Simulation summary

When neutral interstitial barium in Ba6PtS5 (C2/m, #12) (36-atom cell, from the pure elements) is calculated with PBEsol, the E_form is 2.63 eV.
We ran PET-OMat-S (machine-learned potential) on a neutral arsenic monovacancy (site 2 of 2) in YScAs2O8 (I-4m2, #119) (36-atom cell, from the pure elements) and found that its E_form is 8.05 eV.
We ran PBEsol on a neutral indium antisite on the gold site in Ba2AuInO4 (P4/mmm, #123) (32-atom cell, from the pure elements) and found that its E_form is 0.73 eV.
We ran r2SCAN on a neutral iridium monovacancy in K2CuIrH6 (P-3m1, #164) (60-atom cell, from the pure elements) (remark: doubtful: the cell's symmetry or starting geometry may have kept it from a lower structure) and found that its E_form is 5.31 eV.
We ran r2SCAN on a neutral Cr vacancy in Mn2Cr3GaS8 (R-3m) (28-atom cell, from the pure elements) (remark: doubtful: it includes the strain energy of another functional's geometry) and found that its E_form is 5.01 eV.
We ran r2SCAN on neutral interstitial cobalt in Co2Ga3 (P-3m1, #164) (30-atom cell, Ga-rich) and found that its E_form is 0.01 eV.
When a neutral tin monovacancy (next to 3 Si and 1 Sn) in Sn2Ge2Si3 (Cm, #8) (42-atom cell, from the pure elements) is calculated with PBEsol (remark: doubtful: a label or description may not fit the structure that was computed), the E_form is 0.66 eV.
We ran optPBE-vdW on a neutral Mo vacancy in a sheet of WMo2O8 (33-atom cell, from the pure elements) (remark: doubtful: it includes the strain energy of another functional's geometry) and found that its E_form is 8.07 eV.
When a neutral Ga vacancy (site 4 of 6) in InGa6As7 (R3m) (42-atom cell, from the pure elements) is calculated with r²SCAN+D3(BJ) (remark: doubtful), the E_form is 3.76 eV.
We ran HSE06 on a neutral platinum antisite on the selenium site (site 2 of 3) in a sheet of PtTa2Se6 (27-atom cell, from the pure elements) (remark: doubtful: it includes the strain energy of another functional's geometry) and found that its E_form is 1.73 eV.
We ran HSE06 on a neutral Br vacancy in InSb2O4Br (P4/mmm) (32-atom cell, from the pure elements) (remark: doubtful: it includes the strain energy of another functional's geometry) and found that its E_form is 2.55 eV.
We ran r²SCAN+rVV10 on a neutral zinc antisite on the cadmium site (site 1 of 2) in MgCd2Zn3Se6 (Cm, #8) (36-atom cell, from the pure elements) (remark: doubtful: it includes the strain energy of another functional's geometry) and found that its E_form is -0.16 eV.
When a neutral aluminum antisite on the nickel site in TiRuNiAl (F-43m, #216) (32-atom cell, from the pure elements) is calculated with vdW-DF-cx (remark: doubtful: it includes the strain energy of another functional's geometry), the E_form is 0.73 eV.
When a neutral lithium monovacancy in LiBaSb (P63/mmc, #194) (24-atom cell, from the pure elements) is calculated with MACE-MPA-0 (machine-learned potential), the E_form is 1.05 eV.
When a neutral Co vacancy (next to 6 Al, 6 Co and 2 Nb) in NbCo6Al5 (Cmmm) (36-atom cell, from the pure elements) is calculated with PBEsol, the E_form is 1.10 eV.
When a neutral carbon monovacancy (next to 5 Ta and 1 Zr) in ZrTa3C4 (I4/mmm, #139) (40-atom cell, from the pure elements) is calculated with PET-MAD-S 1.6 (machine-learned potential), the E_form is 0.87 eV.
When a neutral lanthanum monovacancy in LaGaSe2 (C2, #5) (32-atom cell, from the pure elements) is calculated with PET-OMat-S (machine-learned potential), the E_form is 4.96 eV.
When a neutral platinum monovacancy (site 4 of 4) in Ta2Pt9Ag (P4/mmm, #123) (24-atom cell, from the pure elements) is calculated with SCAN+rVV10 (remark: doubtful: it includes the strain energy of another functional's geometry), the E_form is 1.92 eV.
We ran PET-MAD-S 1.6 (machine-learned potential) on a neutral Ta-on-Ru antisite in Ta2Ru (Cmcm) (36-atom cell, Ru-rich) and found that its E_form is 1.16 eV.
When a neutral gallium antisite on the indium site (next to 4 As) in ordered In0.75Ga0.25As0.75Sb0.25 (Amm2, #38) (32-atom cell, from the pure elements) is calculated with vdW-DF3-opt2 (remark: doubtful: it includes the strain energy of another functional's geometry), the E_form is -0.04 eV.
When a neutral cobalt antisite on the iridium site in MoIr2Co (Cmcm, #63) (32-atom cell, from the pure elements) is calculated with r²SCAN+rVV10 (remark: doubtful: it includes the strain energy of another functional's geometry), the E_form is -0.41 eV.
When a neutral fluorine monovacancy (next to 1 Na and 1 Nb) in Cs2NaNbOF5 (I4mm, #107) (30-atom cell, from the pure elements) is calculated with HSE06 (remark: doubtful: it includes the strain energy of another functional's geometry), the E_form is 6.32 eV.
We ran PBEsol on a neutral palladium monovacancy in Pt5PdAg2 (C2/m, #12) (32-atom cell, from the pure elements) and found that its E_form is 0.93 eV.
We ran r²SCAN+SOC on a neutral hydrogen interstitial defect in La4SnAsS2 (P2/m, #10) (32-atom cell, from the pure elements) and found that its E_form is -0.22 eV.
When a neutral nitrogen antisite on the carbon site in Hf2Nb4CN5 (P3m1, #156) (48-atom cell, from the pure elements) is calculated with PBEsol, the E_form is -1.81 eV.
When a neutral Ti interstitial in NaZr2TiF11 (C2/m) (30-atom cell, from the pure elements) is calculated with r2SCAN (remark: doubtful), the E_form is 2.86 eV.
We ran r2SCAN on a neutral indium monovacancy in Hf9In2Al (P4/mmm, #123) (24-atom cell, from the pure elements) and found that its E_form is 3.77 eV.
We ran PET-OMat-S (machine-learned potential) on a neutral Ge vacancy in Co3Ga3Ge (R-3m) (28-atom cell, from the pure elements) and found that its E_form is 0.84 eV.
When a neutral Ti vacancy in Cr2TiHf2N5 (R-3m) (40-atom cell, from the pure elements) is calculated with r2SCAN, the E_form is 2.44 eV.
When a neutral Y vacancy in YBiO2F2 (P-4m2) (24-atom cell, from the pure elements) is calculated with HSE06 (remark: doubtful: it includes the strain energy of another functional's geometry), the E_form is 10.57 eV.
When a neutral Ti vacancy (next to 6 Au, 6 Ti and 2 Zr) in ZrTi3Au4 (P4mm) (32-atom cell, from the pure elements) is calculated with PBEsol, the E_form is 2.81 eV.
We ran r2SCAN on a neutral magnesium monovacancy in MgHfCuZn (F-43m, #216) (32-atom cell, from the pure elements) and found that its E_form is 2.30 eV.